At the LDA level, a (11$\bar{2}$0) slab of B$_2$NP (R3m, #160) (film 8.7 angstroms in thickness) shows an electron affinity of 4.9 eV.

At the PBEsol level, a neutral Pb vacancy in Pb2ScNbO6 (Amm2) (30-atom cell) shows a mean outward shift of the defect site's first shell of neighbours of 0.234 Å and a largest shift of a host atom of 0.678 Å.

At the PBEsol level, a (11$\bar{2}$0) slab of HfN$_2$W (P$\bar{6}$m2, #187) (film 4.4 angstroms in thickness) (remark: doubtful: it includes the strain energy of another functional's geometry) shows a surface energy of 3.0 J/m2.

According to vdW-DF-cx, a (100) slab of AlAs$_2$Ga$_2$Sb (I$\bar{4}$m2, #119) (film 8.4 angstroms in thickness) has an electron affinity of 3.9 eV.

At the PBEsol level, a neutral vacancy on the Zr sublattice in NZr (P6$_3$/mmc, #194) (36-atom cell, N-rich growth conditions) shows a formation energy of 0.8 eV.

At the PBE level, a (110) slab of HgTe (F$\bar{4}$3m, #216) (film 9.4 angstroms in thickness) shows an ionization potential of 5.0 eV. Measurements on HgTe (F-43m) find an ionisation energy of 5.5 eV (photoelectric threshold).

At the r²SCAN level, a neutral Sn vacancy (3-fold site) in Sn4As3 (R-3m) (28-atom cell, Sn-rich) shows a formation energy of 0.8 eV.

According to HSEsol, a Zr atom occupying a Ta lattice site in O$_5$Ta$_2$ (Cmmm, #65) (25% Zr-doped) (remark: doubtful) has a net spin moment of the cell of 0.999 μB.

According to PBE, a (0001) slab of Ni3Sn-type MoRh$_3$ (film 4.4 angstroms in thickness) has a density of states within about 0.2 eV of the Fermi level of 1.390 states/eV per atom.

At the HSE06@PBE level, a (0001) slab of alpha-quartz O$_2$Si (P3$_2$21, #154) (film 7.4 angstroms in thickness) shows a calculated band gap of 5.4 eV. In the lab, bulk O2Si (α-quartz, P3121) shows a band gap of 8.9 eV.

At the PET-OMAD-S (machine-learned potential) level, a (001) slab of MnP-type AsV (film 6.3 angstroms in thickness) shows a surface energy of 1.7 J/m2.

According to r²SCAN, a (100) slab of Ge$_2$Hf$_3$ (P4/mbm, #127) (film 7.1 angstroms in thickness) (remark: doubtful: it includes the strain energy of another functional's geometry) has a surface energy of 2.3 J/m2.

At the PBEsol level, Ca$_2$GeO$_6$Ti (P4/mmm, #123) shows a volume of 11 Å³/atom.

According to EAM (force field), CoAgCu (I4mm) has an elastic constant C44 of 63.75 GPa, a Poisson's ratio (Hill average) of 0.362, a longitudinal speed of sound in a polycrystal of 4.437 km/s, a transverse speed of sound in a polycrystal of 2.062 km/s and an elastic Debye temperature of 289.1 K.

According to PBEsol, the (10-10) surface of Pt2Si (P-62m) (16.9 Å film) has a density of states within about 0.2 eV of the Fermi level of 0.234 states/eV per atom.

According to PBE+D3(BJ), neutral Cu at an interstitial site in Ga$_3$InS$_3$Se (P3m1, #156) (relative to the pure elements, supercell of 32 atoms) (remark: doubtful) has a formation energy of 1.7 eV.

According to LAK, a neutral vacancy on the Na sublattice in KNaO$_6$Sb$_2$ (R3, #146) (relative to the pure elements, supercell of 40 atoms) (remark: doubtful: it includes the strain energy of another functional's geometry) has a formation energy of 5.4 eV.

According to PBE+D3(BJ), a (110) slab of In$_2$O$_7$Si$_2$ (C2/m, #12) (film 15.6 angstroms in thickness) (remark: doubtful: it includes the strain energy of another functional's geometry) has a surface energy of 1.0 J/m2.

According to PBEsol, a Si atom occupying an As lattice site (next to 2 Al and 2 Ga) in AlAs$_3$Ga$_2$ (P2, #3) (sublattice concentration 1/12) (remark: doubtful: it includes the strain energy of another functional's geometry) has a substitution energy of 1.7 eV.

According to PBEsol, the (110) surface of B2 HfRu (Pm-3m) (11.4 Å film) has a density of states within about 0.2 eV of the Fermi level of 0.590 states/eV per atom.

At the MACE-MPA-0 (machine-learned potential) level, a neutral vacancy on the Ga sublattice in GaO$_4$ScZn (R3m, #160) (relative to the pure elements, supercell of 28 atoms) shows a formation energy of 8.2 eV.

According to PBEsol, a neutral O vacancy (next to 1 Ti and 1 Zr) in Pb2ZrTiO6 (Cm) (30-atom cell) has a mean outward shift of the defect site's first shell of neighbours of 0.041 Å and a largest shift of a host atom of 0.181 Å.

According to PBE, a (001) slab of Si (6.8 Å film with H-terminated surfaces) has an electron affinity of 3.6 eV.

According to PBEsol, a neutral vacancy on the Ge sublattice in GeSi$_3$ (Pmn2$_1$, #31) (biaxially strained by +1.5% in the (001) plane, cell of 32 atoms) (remark: doubtful: the moment doesn't fit the electron count, so bands are partly filled on this k-mesh) has a net spin moment of the cell of 0.516 μB and a largest spin moment on one atom of 0.053 μB.

According to PBE, a (110) slab of zinc blende GeSn (4.4 Å film with H-terminated surfaces) has a calculated band gap of 1.4 eV.

According to PBEsol, AsCl$_5$Mg$_4$ (P$\bar{6}$2m, #189) has a mean electronic relative permittivity of 3.497, a long-wavelength refractive index (mean over directions) of 1.870 and a birefringence (extraordinary less ordinary index) of 0.087.

At the PET-OMAD-S (machine-learned potential) level, a sheet of AsBrSn$_2$ (Pmn2$_1$, #31) (1-layer slab) (remark: doubtful: it includes the strain energy of another functional's geometry) shows a formation energy of -0.3 eV/atom.

At the PBEsol level, a Ru atom occupying a Fe lattice site (next to 8 Fe) in Co$_7$Fe$_9$ (Pm$\bar{3}$m, #221) (5.56% Ru-doped) shows a density of states within about 0.4 eV of the Fermi level of 0.764 states/eV per atom, a spin polarisation near the Fermi level of -42.45 %, a net spin moment of the cell of 70.98 μB and a largest spin moment on one atom of 2.709 μB.

According to PBE+D3(BJ), a sheet of CdCl$_2$ (R$\bar{3}$m, #166) (2 ML) has a cleavage energy of 0.2 J/m2.

At the PBEsol level, a neutral vacancy on the Cu sublattice in CuGaS$_2$ (R$\bar{3}$m, #166) (simulation box of 28 atoms) shows a density of states within about 0.4 eV of the Fermi level of 0.407 states/eV per atom.

According to PBE, a (010) film of CoMnP$_2$ (thickness t ≈ 10 Å (ordered-cell indices), Sb substitution at the outermost P sites) has a magnetic moment of 0.4 μB/atom.

At the r²SCAN level, Na$_6$O$_5$S (P3, #143) shows a volume of 14 Å³/atom.